According to DFT (r2SCAN), orthorhombic Be3P2 (beryllium phosphide) [Ibam] has a net magnetic moment of 0.00 μB per atom. According to r²SCAN+rVV10, orthorhombic Cs2PtTe2 [Immm] has a net magnetic moment of 0.00 μB per atom. At the DFT (r2SCAN) level, monoclinic YBi15O24 [Pm] shows a net magnetic moment of 0.00 μB per atom. According to DFT (r2SCAN), triclinic Ga6GeAs4TeSe4 [P1] has a net magnetic moment of 0.00 μB per atom. At the r²SCAN+rVV10 level, RbSr10PbSb9 [Iba2] shows a net magnetic moment of 0.00 μB per atom. At the r²SCAN+rVV10 level, tetragonal K(BF4)Xe2 [I-4] shows a net magnetic moment of 0.00 μB per atom. At the DFT (r2SCAN) level, rhombohedral BiZnO3 [R3] shows a net magnetic moment of 0.00 μB per atom. According to vdW-DF3-opt2, As3Se2 [R-3m] has a net magnetic moment of 0.00 μB per atom.